Simulation summary

Formula; Space group; Case; Method; Remark; Result
monoclinic hafnium(IV) oxide; P2_1/c, #14; Hf-site Mo, N↑ − N↓ equivalent to 0 μB at q = +2 and 1 μB at q = +1; r2SCAN; "from an extrapolated curve; such barriers missed their lab check, and real ones can be far lower"; classical activation energy for electron capture at charge +2, from the CC diagram 1.42 eV
diamond cubic Si; Fd-3m; Ni on Si's site, net spin 1 μB at charge +1 and 0 μB at charge 0; DD-r²SCAN; "the spin is unsure; a lower electronic state was found; from an extrapolated curve; such barriers missed their lab check, and real ones can be far lower"; "classical activation energy for electron capture at charge +1, from the CC diagram 1.99 eV; hole capture barrier E_b (classical, CCD, initial charge state q = 0) 0.01 eV"
beta-Si3N4; P63/m; vacancy of N, on the N site with 3 Si neighbours at a mean 1.73 Å, net spin 1 μB at charge +2 and 0 μB at charge +1; r2SCAN; "one charge is never the lowest (negative U); one charge would lose its carrier to a band; such barriers missed their lab check, and real ones can be far lower"; hole capture barrier E_b (classical, CCD, initial charge state q = +1) 0.65 eV
β-Ga2O3; C2/m; Li on Ga's site, on the Ga site with 4 O neighbours at a mean 1.84 Å, net spin 2 μB at charge 0 and 1 μB at charge -1; HISS; "from an extrapolated curve; such barriers missed their lab check, and real ones can be far lower"; classical activation energy for electron capture at charge 0, from the CC diagram 0.60 eV
α-Al2O3; R-3c; vacancy of Al, net spin 2 μB at charge +1 and 3 μB at charge 0, in a metastable form at charge 0; HISS; "a lower electronic state was found; the carrier changes its orbital on the way; one vibration describes it poorly; from an extrapolated curve; such barriers missed their lab check, and real ones can be far lower"; "classical activation energy for electron capture at charge +1, from the CC diagram 0.41 eV; hole capture barrier E_b (classical, CCD, initial charge state q = 0) 1.41 eV"
4H-carborundum; P6_3mc, #186; Si-site Re, Si_k site, net magnetic moment 2 μB when the charge is +1 and 1 μB when it is 0; DD-r²SCAN; such barriers missed their lab check, and real ones can be far lower; "classical activation energy for electron capture at charge +1, from the CC diagram 1.71 eV; electron capture barrier from Marcus theory (initial charge state +1) 0.99 eV"
wurtzite AlN; P63mc; vacancy of Al, net spin 2 μB at charge +1 and 3 μB at charge 0; HISS; "may be a broken-symmetry spin state; such barriers missed their lab check, and real ones can be far lower"; "hole capture barrier E_b (classical, CCD, initial charge state q = 0) 0.25 eV; E_b (Marcus), hole capture, q = 0 0.36 eV"
InGaZnO4 (indium gallium zinc oxide); P2/m, #10; vacancy-Zn pair (V_O–Zn_Ga), cation-ordered structure, O site coordinated by 2 Ga + 2 Zn (mean distance 1.99 Å), total magnetic moment 1 μB for q = 0 and 0 μB for q = -1; r2SCAN; "one charge is never the lowest (negative U); one charge would lose its carrier to a band; such barriers missed their lab check, and real ones can be far lower"; "classical activation energy for electron capture at charge 0, from the CC diagram 0.30 eV; hole capture barrier E_b (classical, CCD, initial charge state q = -1) 0.19 eV"
hexagonal lanthanum sesquioxide; -; La-site Mn, N↑ − N↓ equivalent to 2 μB at q = +2 and 3 μB at q = +1; DD-r²SCAN; "one charge is never the lowest (negative U); the host also self-traps holes; from an extrapolated curve; such barriers missed their lab check, and real ones can be far lower"; hole capture barrier E_b (classical, CCD, initial charge state q = +1) 0.02 eV
α-quartz silicon(IV) oxide; -; Si-site Pd, N↑ − N↓ equivalent to 0 μB at q = -2 and 1 μB at q = -3; DD-r²SCAN; "a lower electronic state was found; an unsure charge correction; one vibration describes it poorly; a lower state was found; such barriers missed their lab check, and real ones can be far lower"; "classical activation energy for electron capture at charge -2, from the CC diagram 0.17 eV; electron capture barrier from Marcus theory (initial charge state -2) 0.07 eV"
HfZrO4; Pc; W on Hf's site, net spin 0 μB at charge +2 and 1 μB at charge +1; HSE06; such barriers missed their lab check, and real ones can be far lower; "classical activation energy for electron capture at charge +2, from the CC diagram 0.78 eV; electron capture barrier from Marcus theory (initial charge state +2) 0.66 eV"
monoclinic zirconium(IV) oxide; P2_1/c, #14; O-site Te, at the O site with 3 Zr neighbors (average distance 2.09 Å), spin moment 1 μB in the +3 charge state and 0 μB in the +2 charge state, with the +3 charge state in a metastable structure; HISS; "it has rearranged away from the named sites; one charge is never the lowest (negative U); such barriers missed their lab check, and real ones can be far lower"; "classical activation energy for electron capture at charge +3, from the CC diagram 1.54 eV; electron capture barrier from Marcus theory (initial charge state +3) 1.72 eV"
wurtzite gallium mononitride; -; Ga-site Rh, N↑ − N↓ equivalent to 1 μB at q = +1 and 2 μB at q = 0; DD-r²SCAN; "from an extrapolated curve; such barriers missed their lab check, and real ones can be far lower"; "classical activation energy for electron capture at charge +1, from the CC diagram 0.86 eV; hole capture barrier E_b (classical, CCD, initial charge state q = 0) 0.45 eV"
diamond-cubic Ge; Fd-3m; Pt on Ge's site, net spin 1 μB at charge +1 and 0 μB at charge 0; DD-r²SCAN; "the spin is unsure; such barriers missed their lab check, and real ones can be far lower"; "hole capture barrier E_b (classical, CCD, initial charge state q = 0) 0.00 eV; E_b (Marcus), hole capture, q = 0 0.00 eV"
C (carbon); Fd-3m, #227; Fe at a substitutional site, N↑ − N↓ equivalent to 0 μB at q = 0 and 1 μB at q = -1; HISS; "from an extrapolated curve; such barriers missed their lab check, and real ones can be far lower"; classical activation energy for electron capture at charge 0, from the CC diagram 2.21 eV
zinc-blende Si0.5Ge0.5; -; F-vacancy pair (F_i–V_Si), ordered compound, not a random alloy, M_tot(q = +1) = 0 μB, M_tot(q = 0) = 1 μB; HISS; "the same atoms are lower as another defect; one vibration describes it poorly; from an extrapolated curve; such barriers missed their lab check, and real ones can be far lower"; classical activation energy for electron capture at charge +1, from the CC diagram 0.74 eV